Calculated properties

m-hafnium oxide, Cr_{Hf}, total magnetization (μB): 1 for q = +1, 2 for q = 0 by DFT (r2SCAN) (remark: such energies were too low in their lab check) → vertical PL energy, conduction band electron captured by the defect at q = +1 3.06 eV